| Formula | Space group | Theory | Reflection dip wavelength λ_dip [nm] | Minimum reflectance of the dip [%] |
|---|---|---|---|---|
| hexagonal SnCo3Zr2 | P63/mmc | r²SCAN | 620 | 53 |